Calculated properties

| crystal | space group | system | method | remark | result |
|---|---|---|---|---|---|
| bare Mo(110) | - | F atom (in C4F4; bonded to C; one of 2 alike) of reacted hexafluorobutadiene (split into C4F4 (on Mo) and 2 × F (on Mo)), coverage 0.89 per nm² | PBEsol ΔSCF on r2SCAN+rVV10 geometries | not checked against measurements; other products may be lower | core-level F 1s binding-energy shift (relative to F bonded to C in gaseous C4F6, a weighted mean over 6 such atoms, after adding the adsorbate-free surface's work function) -3.39 eV |
| hydroxylated β-Ga₂O₃ substrate, (010) face, OH site density 5.8 nm^-2 (terminal) and 5.8 nm^-2 (bridging) | - | reaction O-H* + HfCl4 → O-HfCl3* + HCl (first ligand exchange), 1.37 nm² slab cell | RPBE//r2SCAN+rVV10 | r2SCAN+rVV10 missed its lab check on barriers; a higher saddle may lie on the way; the path ends above the lowest product, and the step's own rise may be far lower | overall activation energy, largest rise from any state to a later one, with desorption included 1.56 eV |
| Mg-doped InAlP₂ (P-4m2, 3.12% of In sites substituted, 3.4×10²⁰ cm⁻³) | - | ordered alloy, periodically repeated neutral dopants, lattice constants fixed at the undoped r2SCAN values, no SOC | LAK on r2SCAN geometries | not checked against measurements | rigid-band Fermi energy measured downward from the valence band edge of the dopant-free host at matched hole density 0.142 eV; density of states at the Fermi energy for a rigid-band model of the pristine host with equal hole density 4.5e+21 per eV per cm³ |
| fourth intermediate in the aqueous cleavage of the Si-N bond of Si(SiH3)2(NH2)-NHSiH3 (a cluster model of silicon-rich nitride) by water (helped by H3PO4) | - | 3 further explicit waters, etchant at 1 mol/L, associative path; at this point: adduct | B3LYP-D4/C-PCM | - | Si(central)–N(leaving) bond length 2.019 Å |
| a-HfO₂-coated a-In₂O₃ | - | O atom (bonded to 1 H at 0.97 Å and 2 In at 2.09 to 2.18 Å; bonded to the added H; 2.7 Å into the amorphous In2O3 from the interface) at interstitial H (charge +1; 2.1 Å into the amorphous In2O3 from the interface) in a stack | r2SCAN ΔSCF on HSE06 geometries | atoms' shifts narrowly missed their lab check; one small model of the interface | oxygen 1s binding energy minus its average over the interior of the amorphous In₂O₃ lacking the defect 1.78 eV |
| 180° domain wall on (010) in polar orthorhombic (Pca21) HfO₂ | - | locally Pbca wall with reversed tetragonal distortion and in-register polar layers, strained 0% along a and -3% along b | HSE06 on r2SCAN+rVV10 geometries | not checked against measurements | domain wall formation energy (DWE) -59.6 mJ/m²; E_b for whole-wall migration by one step, oxygen staying within its cation tetrahedron 594.8 mJ/m² |
| amorphous InGaZnO₄ with no adsorbates | - | band of the antisymmetric deformation of CH3 bonded to Ga (mixed with the antisymmetric deformation of CH3 bonded to Al; 2 modes per cell) at the reacting site before the step AlMe2* → AlMe* + Me* (earlier: AlMe3 monomer dissociates at its bond to Me), lateral cell size 1.2 nm² | PBEsol | not checked against measurements; one small patch, and a learned potential made the glass | IR intensity per cell with the field normal to the surface 0.4 km/mol |
| orthorhombic Hf₀.₅Zr₀.₅O₂ capacitor with W(001) electrodes and 6.0 excess oxygen atoms per nm² | - | O atom (bonded to 2 W at 2.19 to 2.20 Å and 2 Hf at 2.23 to 2.25 Å; 2.6 Å from the defect's centre; 1.6 Å into the orthorhombic Hf0.5Zr0.5O2 from the electrode's outer plane that the polarization points away from) at an O vacancy (1.4 Å outside the electrode's outer plane that the polarization points away from) in a stack | LAK ΔSCF on r2SCAN geometries | atoms' shifts narrowly missed their lab check; one small model of the interface; the stack has a lower, rebuilt form; atoms move off their sites; the defect has rebonded away from its first site; the shift's zero is unsure by a few tenths of an eV | O 1s core-level binding energy shift, referenced to the mean line 3 to 5.5 Å from the metal in orthorhombic Hf₀.₅Zr₀.₅O₂ without the defect -0.35 eV |
| ruthenium (101̄0) surface, bare before adsorption, with 8.7 × 10¹⁴ N atoms/cm² adsorbed | - | lateral cell area of 0.92 nm² | r2SCAN+rVV10 | r2SCAN+rVV10's magnetism here may be an artefact | q_Ru from Bader analysis before modification, averaged over surface Ru that will bond to 1 added N -0.03 e; mean atoms-in-molecules (AIM) Bader charge after the modification for surface Ru having 1 added N in its coordination shell 0.28 e; avg. Ru-Ru back bond length, surface before modification, intact bonds, surface Ru with 1 added N 2.642 Å; average backbond length to Ru after the modification for surface Ru bound to 1 of the added N (intact backbonds only) 2.652 Å |
| TiSi2 | Cmcm | Os migration by the interstitial mechanism, axes a < c < b | r²SCAN | - | m_Os at the TS 0 μB; V_rel (saddle point) 27.3 Å3; closest Os-Si contact in the saddle-point configuration 2.27 Å; closest Os-Ti contact in the saddle-point configuration 2.68 Å |
| alpha-Ge | - | Al_Ge-Sb_Ge, at the measured lattice, charge 0, C3v symmetry, atom: the defect's Al, with 3 Ge and 1 Sb as neighbours | r²SCAN | - | Einstein wavenumber ν̃_E in the stiffest direction with the remaining atoms held fixed 350 cm-1; second-highest vibrational wavenumber from the single-atom partial Hessian (all other atoms frozen) 350 cm-1; single-atom vibrational frequency in the softest direction with all other atoms frozen 310 cm-1 |
| indium zinc oxide (amorphous, 1 In per 5 Zn) | - | O atom (bonded to 2 In and 2 Zn; 2.68 Å from the defect) at interstitial H (charge +1; as a hydroxyl; nearest metals Zn at 2.2 Å, Zn at 2.3 Å, Zn at 2.4 Å, Zn at 2.5 Å and Zn at 2.6 Å) | r²SCAN | not checked against measurements; a learned potential made the glass; without the cell's charged background, about 0.2 eV higher per unit of positive charge; with the core hole its sign may differ | O 1s binding energy shift without final-state effects, relative to the O average in the defect-free film 0.44 eV; initial-state O 1s core-level binding energy shift relative to the same atom in the defect-free structure 0.05 eV |
| Al(CH3)2 adsorbed on Al-terminated RuAl(100) precovered with 2.5 Me-amd per nm² | - | 1.61 nm² cell, Me-amd: N,N'-dimethylacetamidinate | r2SCAN+rVV10//rev-vdW-DF2 | the same calculation in rev-vdW-DF2 missed its lab check on clean surfaces | energy of formation from Al(s), CH₄(g) and H₂(g) 0.93 eV |
| alpha-Al₂O₃ | No. 167 | Cr_Al center, charge +2, spin 1/2, about C1 symmetry, nucleus: Al with 6 O at 1.84 to 1.95 Å, 3.3 Å from the atom with the most spin | r2SCAN on HSE06 geometries | - | ²⁷Al C_Q 2.80 MHz; spin-up minus spin-down electron count in the atom's Voronoi cell 0.004 electrons |
| a-SiO₂ with an areal Si-CH₃ density of 4.1 per nm² | - | one impact of a neutral 25 eV Ar atom, incidence along the normal, b = 1.28 Å to H at height 1.7 Å above the top and b = 1.40 Å to C at height 0.8 Å above the top, aimed 0.1 Å from the highest Si atom, slab at 0 K | r2SCAN+rVV10 on r2SCAN geometries | not checked against measurements; one trajectory, not a mean; a learned potential made the glass; too near zero to tell its sign | permanent energy change of the relaxed substrate and any sputtered or scattered species at rest, referenced to the unbombarded substrate and free projectile 0.00 eV |
| fluorine–oxygen-vacancy complex in the vicinity of the Si(001)–Si₄O₅N₂ interface | - | Si side of interface 2, d = 0.6 Å | HSE06 | one site in one model | M_tot (spin) for charge state 0 1 μB; shortest bond distance from the F atom, to a neighbouring Si, charge state 0 1.587 Å; atomic charge of F in the intrinsic atomic orbital basis, charge state 0 -0.53 e; maximum Hirshfeld spin moment on a single atom (Si), charge state 0 0.49 μB |